DFT results

r2SCAN+rVV10 gives monoclinic Cs$_{3}$GaSe$_{3}$ (space group #14) a computed electronic band gap of 2.74 eV.

HSE06+D3 gives GaAlN2 (space group R3m) a computed electronic band gap of 4.21 eV.